Computed values

HISS run on Ca2Pb3O8 (No. 12), external pressure of 10 GPa (remark: doubtful: the k-points may have missed a band edge, or a crossing of bands) finished: calculated band gap = 3.53 eV